Within PET-OMat-S (machine-learned potential), wurtzite CdTe [P63mc] is found to have an elastic constant C44 of 10.92 GPa, a Poisson's ratio (Hill average) of 0.325, a longitudinal speed of sound in a polycrystal of 3.001 km/s, a transverse speed of sound in a polycrystal of 1.529 km/s and an elastic Debye temperature of 153.9 K. Measurements on CdTe (F-43m) find a longitudinal speed of sound of 3.08 km/s. Measurements on CdTe (sphalerite, F-43m) find a Debye temperature of 164 K (0 K). Measurements on CdTe (zincblende, F-43m) find a Poisson's ratio of 0.41 and a transverse speed of sound of 1.7 km/s (300 K). Within PBE, ordered Sn0.5Ge0.5Se [P4/mmm] (remark: doubtful) is found to have an elastic constant C44 of 22.26 GPa, a Poisson's ratio (Hill average) of 0.230, a longitudinal speed of sound in a polycrystal of 4.194 km/s, a transverse speed of sound in a polycrystal of 2.485 km/s and an elastic Debye temperature of 277.9 K.